First-principles data

Q: What does HSE06 hybrid DFT give for Tc on Ga's site in InGaZnO4 (space group P2/m) (with its cations ordered, net spin 3 μB at charge +1 and 4 μB at charge 0) (remark: such values missed their lab check)?
A: The energy released on relaxing charge state +1 from the equilibrium geometry of charge state 0 to its own is 1.37 eV, the Huang–Rhys factor in charge state +1, starting from the geometry of charge state 0 is 33, the accepting-mode phonon energy ħΩ for charge state +1, along the +1/0 configuration coordinate is 38 meV, the accepting-mode phonon energy ħΩ for charge state 0, along the +1/0 configuration coordinate is 31 meV and the emission FWHM at 0 K for hole capture in charge state 0 is 0.52 eV.